Calculations on the reaction MoOI3* → MoI3* + O* on Si-terminated Mo3Si(110) with harmonic transition-state theory on optB88-vdW//rev-vdW-DF2 (remark: the same calculation in rev-vdW-DF2 missed its lab check on barriers) yield a log10 of the forward rate constant in s⁻¹ (200 °C) of 5.7, a log10 of the forward rate constant in s⁻¹ (300 °C) of 7.0, a log10 of the forward rate constant in s⁻¹ (400 °C) of 7.9 and a log10 of the backward rate constant in s⁻¹ (300 °C, per site at unit coverages) of 5.6.
Calculations on H atom transfer from adsorbed CH3OH to the Si-terminated TaSi2(10-12) surface, leaving CH3O* with harmonic transition-state theory on optB88-vdW//rev-vdW-DF2 (remark: the same calculation in rev-vdW-DF2 missed its lab check on barriers; the surface itself rearranges) yield a log10 of the forward rate constant in s⁻¹ (200 °C) of 10.2, a log10 of the forward rate constant in s⁻¹ (300 °C) of 10.8, a log10 of the forward rate constant in s⁻¹ (400 °C) of 11.1, a log10 of the backward rate constant in s⁻¹ (300 °C, per site at unit coverages) of 0.1 and a log10 of the reaction probability per collision from the gas (300 °C) of -0.8.
Calculations on the reaction Mo(EtCp)2* + O* → Mo(cyclo[C(CHCH3)CHCHCHCH])(EtCp)* + OH* on Mo(110) with harmonic transition-state theory on r²SCAN+rVV10//rev-vdW-DF2 (remark: the same calculation in rev-vdW-DF2 missed its lab check on barriers; the barrier may be too low, as DFT didn't follow the whole path) yield a log10 of the forward rate constant in s⁻¹ (200 °C, per site at unit coverages) of -9.8, a log10 of the forward rate constant in s⁻¹ (300 °C, per site at unit coverages) of -6.0, a log10 of the forward rate constant in s⁻¹ (400 °C, per site at unit coverages) of -3.3 and a log10 of the backward rate constant in s⁻¹ (300 °C, per site at unit coverages) of -0.9.
Calculations on the reaction CH3CH(C)NCHCNC* → CH3CH(C)NCHC* + CN* on Ni(111) with harmonic transition-state theory on rev-vdW-DF2 (remark: this method missed its lab check on barriers) yield a log10 of the forward rate constant in s⁻¹ (200 °C) of 6.8, a log10 of the forward rate constant in s⁻¹ (300 °C) of 8.0, a log10 of the forward rate constant in s⁻¹ (400 °C) of 8.8 and a log10 of the backward rate constant in s⁻¹ (300 °C, per site at unit coverages) of 4.8.